Computed values

According to MACE-MPA-0+D3(BJ) (machine-learned potential), ScAlO₃ (R-3c, rhombohedral) (remark: without LO-TO splitting) has a highest-frequency Γ mode without LO–TO splitting of 759 cm-1.
According to DFT (PBEsol), Hg₃ZnSTe₃ (R3m, rhombohedral) has a unit-cell parameter a of 4.418 Å, a length of lattice vector c of 43.38 Å, a mass density of 7.349 g/cm³ and an average nearest-neighbor distance ⟨dNN⟩ of 2.648 Å.